{"compound": "oxygen vacancy (V_O) in amorphous InGaZnO4 quenched at 270 K/ps", "system": "32 sampled electron trap sites, EF at the CBM", "method": "DD-PBE0", "remark": "a learned potential made the glass; not checked against measurements", "fraction of sites with stable charge state +2 [%]": 28}
{"compound": "oxygen vacancy in amorphous indium–hafnium oxide (In:Hf atomic ratio 5:1)", "system": "20 sampled electron trap sites, EF at the CBM", "method": "DFT-r2SCAN", "remark": "a learned potential made the glass; not checked against measurements", "fraction of sites with stable charge state +2 [%]": 90, "fraction of sites with stable charge state 0 [%]": 10}